DFT results

(101) surface of α-cristobalite SiO2 with a single-silanol density of 4.9 nm⁻², etch step (*NH)(*O)2SiF + HCl(g) → (*NH)(*O)SiClF + *OH (HCl breaking the Si-O back bond; NH in place of one of the site's O neighbours), cell area 1.63 nm²
functional: HSE06-D3(BJ)//r²SCAN+rVV10
remark: r2SCAN+rVV10 missed its lab check on barriers
activation energy from the adsorbed state: 1.53 eV
TS energy relative to isolated reactants: 1.17 eV
reverse barrier: 0.40 eV